According to r2SCAN, BaRhZn₂Ga [P4/mmm] has a modulus of elasticity in shear of 34.1 GPa, a Young's modulus of 88.2 GPa, a Poisson ratio (ν) of 0.29, a ρ_calc of 6.41 g cm⁻³, a B of 71.5 GPa and an A^U of 4.4. At the r2SCAN+rVV10 level, (C4H8N10)Cl2·2H2O [P-1] shows a K/G of 2.05, a longitudinal acoustic velocity of 4.27 km s⁻¹, a shear wave velocity of 2.32 km s⁻¹, a mean sound velocity v_m of 2.59 km s⁻¹, a Debye characteristic temperature of 362 K and a minimum lattice thermal conductivity of 1.1 W m⁻¹ K⁻¹. According to r2SCAN, Fe2RhAu [I4/mmm] has an E_f of -0.05 eV per atom. According to r2SCAN+U, AlTi₂O₅ [Cmcm] has a site-resolved magnetic moment (Ti) of 0.34 Bohr magnetons. At the r2SCAN+rVV10 level, PdAu₂Sb₆ [P-31m] shows a free-carrier plasma frequency of 4.62 eV, a Fermi velocity v_F (rms) of 7.57 ×10⁵ m/s, a λ × ρ_0 of 18.6 ×10⁻¹⁶ Ω m², a plasma frequency along the direction where it is lowest of 4.41 eV, a plasma frequency along the direction where it is highest of 4.72 eV and a resistivity–mean free path product along the best axis of 17.7 ×10⁻¹⁶ Ω m². At the r2SCAN level, Na2BaNiH8 [P-3m1] shows a hole effective mass in the ab plane of 0.50 m_e and an effective mass of holes in the c direction of 7.6 m_e. At the r2SCAN+rVV10 level, Sr₅Ag₂N [Fmmm] shows a ρλ product along the least favorable axis of 35.3 ×10⁻¹⁶ Ω m². According to r2SCAN, ordered LaNi₂Sb₀.₅As₁.₅ [P-4m2] has a Ni–As nearest-neighbor distance of 2.39 Å, a Ni–Sb nearest-neighbor distance of 2.48 Å and a La–Ni nearest-neighbor distance of 3.12 Å.